With HSE06+D3(BJ), we obtain for a free-standing 2D crystal of AgBrCl (#8) (1L) a calculated VBM–CBM gap of 0.0 eV. With HSE12s, we obtain for the (11-20) surface of KCdBiCl6 (P312) (6.9 Å film) a calculated VBM–CBM gap of 4.9 eV. Calculations on a (100) slab of AgAlCd<sub>2</sub>O<sub>4</sub> (#121) (10.1 Å thick film) with HSE12s yield a calculated VBM–CBM gap of 1.8 eV. Calculations on a (110) slab of Ni<sub>2</sub>Ti<sub>3</sub>Zr<sub>2</sub> (#12) (14.3 Å thick film) with HSE06 yield a calculated VBM–CBM gap of 0.0 eV. With r2SCAN+rVV10, we obtain for ordered PbS<sub>0.6</sub>Se<sub>0.4</sub> (#139) a calculated VBM–CBM gap of 0.5 eV. Calculations on the (001) surface of Pb5SSe2Te2 (Immm) (11.0 Å film) with GW (G0W0@r2SCAN) yield a calculated VBM–CBM gap of 0.6 eV. Calculations on a (110) slab of Au<sub>2</sub>GaZr (#225) (4.6 Å thick film) with HISS yield a calculated VBM–CBM gap of 0.0 eV. With HISS, we obtain for a (001) slab of Ga<sub>6</sub>HfTi<sub>5</sub> (#71) (17.9 Å thick film) a calculated VBM–CBM gap of 0.0 eV. With HSE06, we obtain for a (11-20) slab of ordered Ba<sub>0.5</sub>Ca<sub>0.5</sub>AuAs (#164) (8.9 Å thick film) a calculated VBM–CBM gap of 0.3 eV. Calculations on Ge<sub>2</sub>O<sub>8</sub>SiTi (#47) with GW (G0W0@HSE06) yield a calculated VBM–CBM gap of 3.9 eV. Experiment gives bulk ScSi (Cmcm) a band gap of 0 eV (metallic, no gap). Calculations on a (100) slab of CrB-type ScSi (9.9 Å thick film) with LDA yield a calculated VBM–CBM gap of 0.0 eV. Calculations on a (10-10) slab of CrKS<sub>2</sub> (#164) (6.2 Å thick film) with HSE06 yield a calculated VBM–CBM gap of 1.5 eV. Calculations on a free-standing 2D crystal of CuSTl (#129) (1L) with HSEsol yield a calculated VBM–CBM gap of 1.4 eV. With TM, we obtain for a (110)-oriented film of ordered InP<sub>0.5</sub>Sb<sub>0.5</sub> (roughly 9 angstroms thick) a calculated VBM–CBM gap of 1.0 eV. With HSE06, we obtain for the (100) surface of Ir3CuZn4 (I4/mmm) (6.3 Å film) a calculated VBM–CBM gap of 0.0 eV. With HSE06, we obtain for Ag<sub>2</sub>Cu<sub>3</sub> (#129) a calculated VBM–CBM gap of 0.0 eV. Calculations on a free-standing 2D crystal of ordered Hf<sub>0.6</sub>Ti<sub>0.4</sub>Se<sub>1.6</sub>Te<sub>0.4</sub> (#8) (2-layer slab) with r2SCAN+D3(BJ) yield a calculated VBM–CBM gap of 0.0 eV. Calculations on Al<sub>3</sub>RuTa<sub>2</sub> (#194) with PBEsol+DMFT yield a calculated VBM–CBM gap of 0.0 eV. With r²SCAN, we obtain for a (100) slab of Ga<sub>2</sub>YZn<sub>2</sub> (#129) (8.1 Å thick film) a calculated VBM–CBM gap of 0.0 eV. With HSE06, we obtain for AlBiO<sub>3</sub> (#54) a calculated VBM–CBM gap of 3.5 eV. Calculations on a (101) slab of Ba<sub>3</sub>O<sub>6</sub>Y<sub>2</sub> (#139) (12.8 Å thick film) with HSE06 yield a calculated VBM–CBM gap of 3.8 eV. Calculations on a free-standing 2D crystal of In<sub>2</sub>Te<sub>5</sub>(II) (#15) (2-layer slab) with HSE06+D3(BJ) yield a calculated VBM–CBM gap of 1.5 eV. Calculations on In2AlGa2As4Bi (C2221) with r²SCAN yield a calculated VBM–CBM gap of 0.0 eV. Calculations on a (11-20) slab of IrRbTe<sub>2</sub> (#166) (10.3 Å thick film) with r²SCAN yield a calculated VBM–CBM gap of 0.3 eV. With GGA-PBEsol, we obtain for Lu<sub>2</sub>O<sub>5</sub>Sr<sub>3</sub>Te (#123) a calculated VBM–CBM gap of 2.1 eV. With HSE06, we obtain for AuBr<sub>4</sub>Cl<sub>2</sub>CuK<sub>2</sub> (#139) (remark: doubtful: two programs disagree under PBEsol) a calculated VBM–CBM gap of 1.1 eV. Calculations on a (111)-oriented film of V (thickness of about 8 Å, with substitution of the outermost V by W) with HSE06 yield a calculated VBM–CBM gap of 0.0 eV. Calculations on NaRhS<sub>2</sub> (#164) with GW (G0W0@r2SCAN) yield a calculated VBM–CBM gap of 1.8 eV. Calculations on BrCl<sub>5</sub>MnTl<sub>2</sub> (#107) with GW (G0W0@r2SCAN) yield a calculated VBM–CBM gap of 2.6 eV. Calculations on Pt<sub>3</sub>V (#11) with r2SCAN+rVV10 yield a calculated VBM–CBM gap of 0.0 eV. With HSE06, we obtain for a (001) slab of CeRuSn (#12) (4.8 Å thick film) a calculated VBM–CBM gap of 0.0 eV. With HSE06, we obtain for a (001) slab of Cu<sub>4</sub>MgP<sub>2</sub> (#136) (9.3 Å thick film) a calculated VBM–CBM gap of 0.0 eV.